r2SCAN predicts that YWN3 (space group R3c) (-3% uniaxial strain along [11-20], other dimensions held) has a lowest optical-branch frequency at the BZ center (negative for an imaginary mode) of 123.0 1/cm, a mean high-frequency relative permittivity of 11.14 and a polarization-averaged long-wavelength refractive index of 3.337.
PBEsol predicts that Hf₂ZnN (space group Cmcm) has a lowest optical-branch frequency at the BZ center (negative for an imaginary mode) of 76.86 1/cm.
PBEsol predicts that In₆Al₂P₅As₃ (space group Cm) has a lowest optical-branch frequency at the BZ center (negative for an imaginary mode) of 44.09 1/cm.
r2SCAN gives ScIrGa2 (space group Cmcm) (at 1.5 GPa) a lowest optical-branch frequency at the BZ center (negative for an imaginary mode) of 67.55 1/cm.
PBEsol predicts that Cd₂GeSe₄ (space group I-4) has a lowest optical-branch frequency at the BZ center (negative for an imaginary mode) of 53.17 1/cm.
PBEsol predicts that MgZn4SeTe4 (space group Imm2) has a lowest optical-branch frequency at the BZ center (negative for an imaginary mode) of 35.59 1/cm.
SevenNet-l3i5 (machine-learned potential) gives Ti₂CoAl₃ (space group R-3m) (at 4 GPa) a lowest optical-branch frequency at the BZ center (negative for an imaginary mode) of 60.69 1/cm.
MACE-MPA-0 (machine-learned potential) predicts that Ta2Mn3Be (space group R-3m) has a lowest optical-branch frequency at the BZ center (negative for an imaginary mode) of 96.69 1/cm.
r2SCAN predicts that CaBiAsO6 (space group P312) (-1% biaxial strain in the (11-20) plane) has a lowest optical-branch frequency at the BZ center (negative for an imaginary mode) of 104.0 1/cm, a mean high-frequency relative permittivity of 3.963 and a polarization-averaged long-wavelength refractive index of 1.991.
PBEsol gives CaMgPb (space group P4/nmm) (at 2 GPa) a lowest optical-branch frequency at the BZ center (negative for an imaginary mode) of 56.54 1/cm.
r²SCAN+D3(BJ) predicts that Ag₂TeI₆ (space group R-3) has a lowest optical-branch frequency at the BZ center (negative for an imaginary mode) of 21.71 1/cm.
r2SCAN gives V₂Al (space group Cmcm) (under biaxial strain of +3% in the (010) plane) a lowest optical-branch frequency at the BZ center (negative for an imaginary mode) of 128.7 1/cm.